Computed values

compound	symmetry	case	theory	⁶⁷Zn electric quadrupole coupling e²qQ/h [MHz]	∫(ρ↑ − ρ↓) dV over the atom's Voronoi cell [electrons]
wurtzite ZnO	P63mc	Ru on Zn's site, charge +3, spin 1/2, about Cs symmetry, nucleus: Zn with 3 O at 1.89 to 1.96 Å, 3.12 Å from the atom with the most spin	PBEsol on HSE06 geometries	53.1	0.013